Calculated properties

* otherwise H-passivated C(111) diamond surface, reaction NH3(g) → NH2* + H* (dissociative adsorption) at two neighbouring top atoms (bare C and bare C), in-plane supercell area 0.88 nm²: r2SCAN+rVV10 d_N-C (new bond, final state) 1.47 Å, d_H-C (new bond, final state) 1.10 Å